Q: What does DFT (LDA) give for the (100) surface of TiSi (space group Cmmm) (10.9 Å film) (remark: doubtful: it includes the strain energy of another functional's geometry)?
A: The surface energy γ is 2.01 J m⁻².

Q: What does SevenNet-0 (machine-learned potential) give for Li$_2$TaNbO$_6$ (space group R$\bar{3}$)?
A: The lowest q = 0 optical phonon frequency ν$_{opt}$ (minus sign if imaginary) is -105.9 cm-1.

Q: What does DFT-PBEsol give for the (11-20) surface of CuNbO3 (space group R-3c) (7.7 Å film)?
A: The E$_{vac}$ − E$_{CBM}$ is 4.67 eV.

In experiments on BaSnO3 (Pm-3m), the longitudinal speed of sound is 6150 m/s (cubic, single crystal, 298 K), the transverse speed of sound is 3814 m/s (cubic, ceramic, about 95% dense, ultrasonic pulse-echo) and the Debye temperature is 497 K (cubic, single crystal, calorimetric).
Task: estimate the PET-OMat-S (machine-learned potential) result for cubic barium metastannate.
Answer: longitudinal sound velocity v$_l$ (polycrystalline) 6.033 km s⁻¹, transverse sound velocity v$_t$ of the polycrystalline aggregate 3.567 km s⁻¹ and elastic Debye temperature θ$_D$ 480.2 K

Task: estimate the rev-vdW-DF2 result for NiPO3 (space group C2/m) (remark: not the ground state).
Answer: mean atomic volume 10.6 Å3/atom

Task: estimate the PET-OMAD-S (machine-learned potential) result for Sc$_3$YIn$_2$Al$_3$N$_9$ (space group P31m).
Answer: transverse sound velocity v$_t$ of the polycrystalline aggregate 4.712 km s⁻¹ and elastic Debye temperature θ$_D$ 703.4 K

Task: estimate the DFT-PBE result for a (001)-oriented PdAu$_2$ surface (space group I4/mmm) (6.0 Å thick) (remark: doubtful: the k-mesh, or the interpolation on it, may be too coarse).
Answer: mean density of states in a window of roughly ±0.2 eV centred on E$_F$ 0.449 states/eV per atom

Q: What does DFT-PBE give for PtPdSn8 (space group C222)?
A: The mean atomic volume is 24.9 Å3/atom.